A neutral Rh vacancy in RhCo2Ni in P4mm (32-atom cell, from the pure elements) was studied in SevenNet-0 (machine-learned potential), where its E_form equals 1.15 eV.

Within DFT-PBEsol, aluminum incorporated on the zinc sublattice (4-fold site) in Sr2Au4Zn3Ga in C222, orthorhombic (1 out of 9) is found to have a unit-cell edge length a of 6.329 Å, a length of lattice vector b of 6.487 Å, a length of lattice vector c of 10.14 Å, an average distance from the dopant site to its 4 nearest neighbors of 2.568 Å and a relative change in mean atomic volume of -0.024 %.

Within HSE12s+SOC, selenium incorporated on the tellurium sublattice (next to 4 Ba and 2 Ca) in ordered Ba0.75Ca0.25Te in P2/c, monoclinic (Se doping level: 12.5%) is found to have a computed max. energy gap near EF of 1.998 eV and a computed energy gap between occupied and unoccupied states of 1.998 eV.

Within DFT-PBEsol, indium incorporated on the vanadium sublattice in calcium metavanadate (CaV2O6) in C2/m, monoclinic (1 out of 6) is found to have a unit-cell edge length a of 10.66 Å, a length of lattice vector b of 3.659 Å, a length of lattice vector c of 7.194 Å, an average distance from the dopant site to its 5 nearest neighbors of 2.093 Å and a relative change in mean atomic volume of 1.525 %.

Ti2TaZn6 (10-10) in P6/mmm, hexagonal (thickness t = 18.9 Å) was studied in DFT-r2SCAN, where its electronic density of states near the Fermi level (within about 0.2 eV) equals 0.818 states/eV per atom.

Within SOGGA, Hg substituting for Al in PdAl2 in Fm-3m (1 in 32) (remark: doubtful) is found to have a substitution energy E_sub of 1.06 eV.

Chlorine incorporated on the phosphorus sublattice in CaCu2P2 in I4/mmm, tetragonal (1 out of 18) was studied in BEEF-vdW, where its electronic density of states near the Fermi level (within about 0.4 eV) equals 0.278 states/eV per atom.

Within DFT-r2SCAN, RhPt2Al3 (110) in P4/mmm, tetragonal (thickness t = 8.2 Å) is found to have a vacuum work function of 4.95 eV.

Rh2In3 (0001) in P-3m1, trigonal (thickness t = 16.4 Å) was studied in HSEsol, where its vacuum work function equals 4.33 eV.

Within WC, Sc4Pd2Al (0001) in R-3m, rhombohedral (thickness t = 22.0 Å) (remark: doubtful: it includes the strain energy of another functional's geometry) is found to have a specific surface energy of 1.01 J/m2.

Pt substituting for Ir in Ti2Ir2Au in P4/mbm (1 in 12) was studied in DFT-HSE06, where its electronic density of states near the Fermi level (within about 0.4 eV) equals 0.425 states/eV per atom.

Within PET-OMat-S (machine-learned potential), a neutral silicon vacancy defect (4-fold site) in Y3Pd2Si3 in P21/m, monoclinic (32-atom supercell, elemental reference states) is found to have an E_form of 2.09 eV.